Simulation summary

elemental silicon (Si), Osᵢ center, charge -1, spin 1/2, about D2d symmetry, nucleus: Si with 4 Si at 2.35 to 2.38 Å and 1 Os at 2.70 Å, 2.7 Å from the atom with the most spin, mean of 4 alike; DFT-HSE06; net spin on the atom (in its Voronoi cell) 0.008 electrons; net s spin on the atom (in its PAW sphere) -0.001 electrons; net p spin on the atom (in its PAW sphere) -0.007 electrons; net d spin on the atom (in its PAW sphere) 0.006 electrons
4H-SiC in P63mc, O on C's site next to interstitial F, 4H polytype, charge 0, spin 1/2, on the quasi-cubic site of C, about Cs symmetry, nucleus: Si with 4 C at 1.88 to 1.89 Å, 5.0 Å from the atom with the most spin, mean of 2 alike; DFT-HSE06; net spin on the atom (in its Voronoi cell) 0.007 electrons; net s spin on the atom (in its PAW sphere) 0.003 electrons; net p spin on the atom (in its PAW sphere) 0.002 electrons
monoclinic HfO2 in P21/c, N on O's site next to interstitial H, charge -1, spin 1/2, on the O site with 3 Hf at a mean 2.08 Å, about C1 symmetry, nucleus: Hf with 7 O at 2.02 to 2.26 Å, 3.31 Å from the atom with the most spin; DFT-HSE06 (remark: this charge is never the stable one); net spin on the atom (in its Voronoi cell) 0.074 electrons; net p spin on the atom (in its PAW sphere) 0.001 electrons; net d spin on the atom (in its PAW sphere) 0.062 electrons